Computed values

With PET-OMat-S (machine-learned potential), we obtain for the (100) surface of Co$_5$Ta (No. 65) (film thickness 7.1 Å) a γ$_{surf}$ of 2.7 J m-2.
Calculations on the (001) surface of In$_4$LaRu (No. 51) (film thickness 22.2 Å) with r2SCAN yield a γ$_{surf}$ of 1.0 J m-2.